gallium nitride (GaN), As_N–V_N pair, spin state with total moment 1 μB for defect charge +2 and 0 μB for defect charge +1 by HSE06 (remark: one charge is never the lowest (negative U); such values missed their lab check) => Franck–Condon relaxation energy in charge state +2 after a vertical transition from charge state +1 0.61 eV, electron–phonon coupling strength (Huang–Rhys factor) in charge state +2, from the geometry of charge state +1 24, effective mode energy in charge state +2, one-dimensional +2/+1 configuration coordinate 20 meV, Franck–Condon relaxation energy in charge state +1 after a vertical transition from charge state +2 0.79 eV, electron–phonon coupling strength (Huang–Rhys factor) in charge state +1, from the geometry of charge state +2 28, effective mode energy in charge state +1, one-dimensional +2/+1 configuration coordinate 25 meV
monoclinic hafnium oxide, V_O–H_i pair, O site surrounded by 4 Hf atoms averaging 2.20 Å away, m_tot(q = 0) = 1 μB, m_tot(q = -1) = 0 μB, q = 0 not in its ground-state configuration by HSE06 (remark: one charge is never the lowest (negative U); such values missed their lab check) => Franck–Condon relaxation energy in charge state 0 after a vertical transition from charge state -1 1.65 eV, Franck–Condon relaxation energy in charge state -1 after a vertical transition from charge state 0 1.17 eV
bixbyite indium oxide [Ia-3], point defect Hg_In, In site with 6 O ligands, mean bond length 2.19 Å, net spin moment 0 μB when the charge is +1 and 1 μB when it is 0 by HISS (remark: a lower electronic state was found; such values missed their lab check) => Franck–Condon relaxation energy in charge state +1 after a vertical transition from charge state 0 1.02 eV, electron–phonon coupling strength (Huang–Rhys factor) in charge state +1, from the geometry of charge state 0 22, effective mode energy in charge state +1, one-dimensional +1/0 configuration coordinate 42 meV, Franck–Condon relaxation energy in charge state 0 after a vertical transition from charge state +1 1.21 eV, electron–phonon coupling strength (Huang–Rhys factor) in charge state 0, from the geometry of charge state +1 29, effective mode energy in charge state 0, one-dimensional +1/0 configuration coordinate 38 meV
α-alumina [R-3c], point defect C_O, spin state with total moment 0 μB for defect charge +4 and 1 μB for defect charge +3 by r²SCAN (remark: it has rearranged away from the named sites; the same atoms are lower as another defect; an unsure charge correction; such values missed their lab check) => Franck–Condon relaxation energy in charge state +4 after a vertical transition from charge state +3 1.49 eV, electron–phonon coupling strength (Huang–Rhys factor) in charge state +4, from the geometry of charge state +3 23, effective mode energy in charge state +4, one-dimensional +4/+3 configuration coordinate 56 meV, Franck–Condon relaxation energy in charge state +3 after a vertical transition from charge state +4 1.81 eV, electron–phonon coupling strength (Huang–Rhys factor) in charge state +3, from the geometry of charge state +4 27, effective mode energy in charge state +3, one-dimensional +4/+3 configuration coordinate 61 meV
4H-SiC [P63mc], S on C's site next to a vacancy of C, on the hexagonal site of C and the hexagonal site of C, net spin 1 μB at charge +1 and 0 μB at charge 0 by r²SCAN (remark: such values missed their lab check) => Franck–Condon relaxation energy in charge state +1 after a vertical transition from charge state 0 0.48 eV, electron–phonon coupling strength (Huang–Rhys factor) in charge state +1, from the geometry of charge state 0 11, effective mode energy in charge state +1, one-dimensional +1/0 configuration coordinate 37 meV, Franck–Condon relaxation energy in charge state 0 after a vertical transition from charge state +1 0.54 eV, electron–phonon coupling strength (Huang–Rhys factor) in charge state 0, from the geometry of charge state +1 11, effective mode energy in charge state 0, one-dimensional +1/0 configuration coordinate 42 meV
β-gallium oxide, C_O–V_O pair, O sites with 3 Ga ligands, mean bond length 1.91 Å, and 4 Ga ligands, mean bond length 2.01 Å, net spin moment 1 μB when the charge is +1 and 0 μB when it is 0, metastable geometry at charge 0 by DD-r2SCAN (remark: one charge is never the lowest (negative U); such values missed their lab check) => Franck–Condon relaxation energy in charge state +1 after a vertical transition from charge state 0 1.47 eV, electron–phonon coupling strength (Huang–Rhys factor) in charge state +1, from the geometry of charge state 0 43, effective mode energy in charge state +1, one-dimensional +1/0 configuration coordinate 30 meV, Franck–Condon relaxation energy in charge state 0 after a vertical transition from charge state +1 1.10 eV, electron–phonon coupling strength (Huang–Rhys factor) in charge state 0, from the geometry of charge state +1 35, effective mode energy in charge state 0, one-dimensional +1/0 configuration coordinate 26 meV
silicon (Si), N_Si–Sn_Si pair, spin state with total moment 1 μB for defect charge 0 and 0 μB for defect charge -1 by r²SCAN (remark: such values missed their lab check) => Franck–Condon relaxation energy in charge state 0 after a vertical transition from charge state -1 0.23 eV, electron–phonon coupling strength (Huang–Rhys factor) in charge state 0, from the geometry of charge state -1 13, effective mode energy in charge state 0, one-dimensional 0/-1 configuration coordinate 18 meV, Franck–Condon relaxation energy in charge state -1 after a vertical transition from charge state 0 0.12 eV, electron–phonon coupling strength (Huang–Rhys factor) in charge state -1, from the geometry of charge state 0 7.1, effective mode energy in charge state -1, one-dimensional 0/-1 configuration coordinate 17 meV
HZO (HfZrO4) [Pc], point defect N_O, O position, neighbour shell 2 Hf + 1 Zr averaging 2.11 Å, spin moment 0 μB at q = +1, 1 μB at q = 0 by HISS (remark: a lower electronic state was found; one charge is never the lowest (negative U); from an extrapolated curve; such values missed their lab check) => Franck–Condon relaxation energy in charge state 0 after a vertical transition from charge state +1 4.81 eV